DFT results

Within RPBE, P substituting for Si at the coincidence interface of tetragonal WSi2(110) with Si-terminated 3C-SiC(111) (solute coverage 1 atom per 0.71 nm², 4:9 coincidence cell, 0.2° rotation, SiC strained -1.7% and -2.5%) (remark: the same calculation in r2SCAN missed its lab check; an idealized interface, with no sites tried inside the SiC) is found to have a Rice-Wang change in the work of separation per solute atom (negative if embrittling) (solute on the WSi2 fracture surface) of 0.33 eV.

Within RPBE, W segregant at the Al-terminated Ir(111)/α-Al2O3(0001) coincidence interface (solute coverage 1 atom per 0.77 nm², 3:1 coincidence cell, 30° rotation, Al2O3 strained -1.1% and -1.1%) (remark: the same calculation in r2SCAN missed its lab check; an idealized interface, with no sites tried inside the Al2O3; the cell's two interfaces act on each other across the thin layer) is found to have a Rice-Wang change in the work of separation per solute atom (negative if embrittling) (solute on the Ir fracture surface) of 0.04 eV.

interstitial B at the coincidence interface of NiAl(110) with O-terminated α-quartz SiO2(0001) (one solute atom per 1.74 nm², matched at 15:8 surface cells, rotated by 30°, SiO2 strained by 2.9% and 0.8%) was studied in DFT-r2SCAN (remark: this method missed its lab check; an idealized interface, with no sites tried inside the SiO2; the partner has distorted; may depend strongly on the coverage; on the faces it's nearly two separate defects; the fracture surfaces are metastable; the conductor would break within itself first; the bare oxygen-rich face may have a lower form), where its Rice-Wang change in the work of separation per solute atom (negative if embrittling) (solute on the NiAl fracture surface) equals 0.19 eV.

Sb at the Σ5 (001) twist GB in bcc Mo (one impurity atom per 0.99 nm²) was studied in DFT-r2SCAN (remark: only its sign was checked against measurements), where its Rice-Wang change in the work of separation per solute atom (negative if embrittling) (solute at its most stable site on either fracture surface) equals -2.88 eV and its change in the work of separation per area (solute at its most stable site on either fracture surface) equals -0.46 J/m².

In at the Σ11 (332)[1-10] symmetric tilt grain boundary of fcc Cu (one impurity atom per 1.20 nm²) was studied in RPBE (remark: only its sign in r2SCAN was checked against measurements), where its Rice-Wang change in the work of separation per solute atom (negative if embrittling) (solute left where the cleavage finds it) equals -0.42 eV.

Mn substituting for Al at the IrAl(110)/Ta-terminated WC-type TaN(0001) coincidence interface (solute coverage 1 atom per 1.14 nm², 9:16 coincidence cell, 5.9° rotation, TaN strained -0.4% and -4.2%) was studied in DFT-PBEsol (remark: the same calculation in r2SCAN missed its lab check; an idealized interface, with no sites tried inside the TaN; the conductor would break within itself first), where its Rice-Wang change in the work of separation per solute atom (negative if embrittling) (solute on the TaN fracture surface) equals 3.44 eV.

Ge at the (10-12)[1-210] symmetric tilt grain boundary in hcp Ru (one solute atom per 0.69 nm²) was studied in DFT-PBEsol (remark: only its sign in r2SCAN was checked against measurements), where its Rice-Wang change in the work of separation per solute atom (negative if embrittling) (solute at its most stable site on either fracture surface) equals -1.48 eV.

interfacial C in the Ir(111)/bcc-Ta(110) coincidence-lattice supercell (1 solute per 0.77 nm², 6:5 surface unit cell match, twist angle 19.5°, Ta strain 0.8% and -1.3%) was studied in DFT-r2SCAN (remark: this method missed its lab check; an idealized interface, with no sites tried inside the Ta; the conductor would break within itself first), where its Rice-Wang change in the work of separation per solute atom (negative if embrittling) (solute on the Ir fracture surface) equals 0.39 eV and its change in the work of separation per area (solute on the Ir fracture surface) equals 0.08 J/m².

Ni at the coincidence boundary between Rh (111) and hexagonal wurtzite AlN (000-1) terminated by N (solute coverage 1 atom per 0.75 nm², 4:3 coincidence cell, 30° rotation, AlN strained -0.1% and -0.1%) was studied in DFT-PBEsol (remark: the same calculation in r2SCAN missed its lab check; an idealized interface, with no sites tried inside the AlN; includes a transfer of charge that parted faces wouldn't have), where its Rice-Wang change in the work of separation per solute atom (negative if embrittling) (solute on the AlN fracture surface) equals -0.69 eV.

Co substitution for Ni at the (101) TB in MnP-type NiSi (one impurity atom per 1.01 nm²) was studied in DFT-PBEsol (remark: not checked against measurements; the fracture surfaces are metastable), where its Rice-Wang change in the work of separation per solute atom (negative if embrittling) (solute at its most stable site on either fracture surface) equals -0.04 eV.

Mn at the coincidence interface of Ru(0001) with bcc Ta(110) (one solute atom per 0.76 nm², matched at 6:5 surface cells, rotated by 19.5°, Ta strained by 0.2% and -1.8%) was studied in DFT-PBEsol (remark: the same calculation in r2SCAN missed its lab check; an idealized interface, with no sites tried inside the Ta; the conductor would break within itself first), where its Rice-Wang change in the work of separation per solute atom (negative if embrittling) (solute on the Ta fracture surface) equals 0.86 eV.

Mn substituting for Si at the coincidence interface of C54 TiSi2(001) with Ru(0001) (1 solute atom per 0.79 nm², 1:3 surface cell match, 29.9° rotation, Ru strained by 2% and 1.4%, a < b < c setting) was studied in RPBE (remark: the same calculation in r2SCAN missed its lab check; an idealized interface, with no sites tried inside the Ru; the conductor would break within itself first), where its Rice-Wang change in the work of separation per solute atom (negative if embrittling) (solute on the TiSi2 fracture surface) equals -0.79 eV.

Within DFT-PBEsol, WSi2 (C11b), (114)[1-10] symmetric tilt GB, As on Si site (one impurity atom per 0.82 nm²) (remark: not checked against measurements) is found to have a Rice-Wang change in the work of separation per solute atom (negative if embrittling) (solute left where the cleavage finds it) of -0.14 eV.

Within DFT-PBEsol, Mg at the Σ9 (221)[1-10] symmetric tilt grain boundary in fcc Ir (one solute atom per 0.89 nm²) (remark: only its sign in r2SCAN was checked against measurements) is found to have a Rice-Wang change in the work of separation per solute atom (negative if embrittling) (solute at its most stable site on either fracture surface) of -1.26 eV.

Within RPBE, Ir at the Cu(111)/TiN(111) coincidence interface with N-terminated TiN (solute coverage 1 atom per 0.66 nm², 4:3 coincidence cell, 30° rotation, TiN strained -2.4% and -2.4%) (remark: the same calculation in r2SCAN missed its lab check; an idealized interface, with no sites tried inside the TiN) is found to have a Rice-Wang change in the work of separation per solute atom (negative if embrittling) (solute on the Cu fracture surface) of 0.15 eV.

Mg solute atom at the Σ9 (114) symmetric tilt grain boundary about the [1-10] axis in body-centred cubic W (one impurity atom per 0.85 nm²) was studied in DFT-r2SCAN (remark: only its sign was checked against measurements), where its Rice-Wang change in the work of separation per solute atom (negative if embrittling) (solute left where the cleavage finds it) equals -1.07 eV and its change in the work of separation per area (solute left where the cleavage finds it) equals -0.20 J/m².